monoclinic Hf3SnSe6Te2 (Cm), two-dimensional (2D) nanosheet, 1 layer
functional: r²SCAN+D3(BJ)
mean nearest-neighbour distance: 2.702 Å
out-of-plane distance between the outermost atoms: 3.471 Å
lattice constant a: 3.814 Å
b: 13.41 Å

CaMgIn (P4/nmm), (100) surface, 8.9 Å film
functional: HSE06 hybrid DFT
near-Fermi-level density of states (DOS, window half-width ≈ 0.2 eV): 0.411 states/eV per atom

CoNiAs (F-43m), Pd substituting for Co, 1 in 8
functional: SevenNet-0 (machine-learned potential)
energy of substitution: -0.12 eV

cubic Ba4Cu3O6Se (Im-3m), neutral Se antisite on the Cu site (Se(Cu)), 28-atom cell, from the pure elements
functional: HSE06 hybrid DFT
remark: doubtful: it includes the strain energy of another functional's geometry
ΔEf: 0.76 eV

rhombohedral Al2SnBr6 (R3)
functional: r²SCAN+D3(BJ)
V/N: 32.9 Å³/atom

monoclinic SbTeI (antimony telluride iodide) (C2/m), neutral native Sb interstitial (Sb(i)), 36-atom cell, from the pure elements
functional: DFT-LDA
remark: doubtful: it includes the strain energy of another functional's geometry
ΔEf: 1.33 eV

Zr2Nb (P4/nmm), (001) surface, 11.3 Å film
functional: HSE06 hybrid DFT
near-Fermi-level density of states (DOS, window half-width ≈ 0.2 eV): 1.081 states/eV per atom

orthorhombic La2NTe (Cccm), Br substitutional on Te (Br(Te)), 1 in 8
functional: HSE06 hybrid DFT
near-Fermi-level density of states (DOS, window half-width ≈ 0.4 eV): 0.431 states/eV per atom

monoclinic SiGe2N4 (P21/m), (010)-oriented surface, 6.0 Å film
functional: SCAN
calculated Eg (direct): 1.643 eV

rhombohedral La4Ga2Al (R-3m), (10-11)-oriented surface, 8.8 Å film
functional: r²SCAN+D3(BJ)
E_surf: 1.01 J m-2

rhombohedral BaGdO3 (R-3c), neutral Gd vacancy (V(Gd)), 30-atom cell, from the pure elements
functional: r2SCAN meta-GGA
remark: doubtful: it includes the strain energy of another functional's geometry
ΔEf: 13.71 eV

cubic BaSrSi (F-43m), neutral Ba vacancy (V(Ba)), 24-atom cell, from the pure elements
functional: WC
remark: doubtful: it includes the strain energy of another functional's geometry
ΔEf: 2.17 eV

cubic La2AuGe (Fm-3m), (110)-oriented surface, 7.9 Å film
functional: r2SCAN meta-GGA
mean nearest-neighbour distance: 3.191 Å
film thickness (nucleus to nucleus): 5.361 Å
smallest interatomic separation: 3.114 Å

SrAu2Ag2 (I4/mmm), (100) surface, 8.3 Å film
functional: HSE06 hybrid DFT
calculated E_gap: 0.00 eV

trigonal RbNaTeBr6 (P312), neutral native Rb interstitial (Rb(i)), 27-atom cell, from the pure elements
functional: r2SCAN meta-GGA
ΔEf: -1.91 eV

orthorhombic BaCu2Al (Pmmn)
functional: vdW-DF2
near-Fermi-level density of states (DOS, window half-width ≈ 0.2 eV): 0.633 states/eV per atom

tetragonal MnAu12Cu3 (P4/mmm), neutral Cu antisite on the Au site (Cu(Au)) (site 1 of 5), 32-atom cell, from the pure elements
functional: DFT (PBEsol)
ΔEf: 0.18 eV

tetragonal Nb5Mo (P4/mmm), (110)-oriented surface, 4.6 Å film
functional: HISS
remark: doubtful
near-Fermi-level density of states (DOS, window half-width ≈ 0.2 eV): 0.884 states/eV per atom

Nb8N (P42/mnm), W substituting for Nb (14-fold site), 1 in 32
functional: r²SCAN+SOC
near-Fermi-level density of states (DOS, window half-width ≈ 0.4 eV): 0.814 states/eV per atom

hexagonal CaNiPd3Ga6 (P-6m2)
functional: r2SCAN meta-GGA
mass per unit volume: 7.749 g/cc
mean nearest-neighbour distance: 2.569 Å
lattice constant a: 7.288 Å
lattice parameter c: 3.897 Å
avg. distance from Pd to its 8 NNs: 2.654 Å
avg. distance from Ni to its 8 NNs: 2.499 Å

tetragonal Fe6Ga2N (P4/mmm), O substitutional on N (O(N)), 1 in 4
functional: r2SCAN meta-GGA
energy of substitution: -1.01 eV

hexagonal KYO2 (P63/mmc), (11-20)-oriented surface, 5.1 Å film
functional: HSE06 hybrid DFT
E_vac − E_CBM: 1.00 eV

orthorhombic SiS2 (silicon(IV) sulfide) (Pna21), (010)-oriented surface, 11.6 Å film
functional: r2SCAN meta-GGA
E_vac − E_CBM: 3.93 eV

Zr2VMnGe2 (P-4m2), Cu substituting for Mn, 1 in 4
functional: SevenNet-l3i5 (machine-learned potential)
energy of substitution: 0.35 eV

scheelite-type rubidium perrhenate, (001)-oriented surface, 13.0 Å film
functional: HSE06 hybrid DFT
E_surf: 0.13 J m-2

tetragonal YFeB (P4/nmm)
functional: DFT (PBEsol)
minimum optical phonon frequency ω_min at the Γ point (imaginary modes negative): 105.9 cm⁻¹

tetragonal Ru2Al3 (I4/mmm), As substitutional on Al (As(Al)) (next to 9 Al and 5 Ru), 1 in 27
functional: DFT (PBEsol)
near-Fermi-level density of states (DOS, window half-width ≈ 0.4 eV): 0.318 states/eV per atom

tetragonal RuCo2Ni (P4/mmm), neutral Ru vacancy (V(Ru)), 32-atom cell, from the pure elements
functional: MACE-MPA-0 (machine-learned potential)
ΔEf: 1.17 eV

trigonal Ge6SSeTe4 (P3m1)
functional: DFT-LDA
ΔHf: -0.12 eV per atom

Hf2Ag5Au3 (Amm2)
functional: r²SCAN+SOC
near-Fermi-level density of states (DOS, window half-width ≈ 0.4 eV): 0.476 states/eV per atom

rhombohedral Al2PAs (R-3m), Sb substitutional on As (Sb(As)), 5.56% Sb
functional: r2SCAN meta-GGA
lattice constant a: 3.636 Å
lattice parameter c: 36.20 Å
mean distance between the dopant and its 6 nearest neighbours: 2.787 Å
volumetric strain based on volume per atom: 0.942 %

monoclinic Ca3Pd2Ag7 (C2/m), neutral H interstitial defect (H(i)), 36-atom cell
functional: DFT (PBEsol)
near-Fermi-level density of states (DOS, window half-width ≈ 0.4 eV): 0.394 states/eV per atom